Calculated properties

HSE06 hybrid DFT predicts that orthorhombic ZnGaF₅ (Immm) (+1.5% axial strain in the [100] direction) (remark: doubtful: two programs disagree under PBEsol) has an E_strain of 1.488 meV/atom.

OFR2 predicts that PdFe15 (Pm-3m) has a calculated energy gap of 0.00 eV.

MS-PBEl predicts that YCuO3 (R-3c) has a density of electronic states g(E) within roughly 0.2 eV on either side of the Fermi level of 0.226 states/eV per atom.

DFT (PBEsol) gives tetragonal VNi (P4/mmm) a density of electronic states g(E) within roughly 0.2 eV on either side of the Fermi level of 0.923 states/eV per atom and an average vF of 3.683 10⁵ m/s.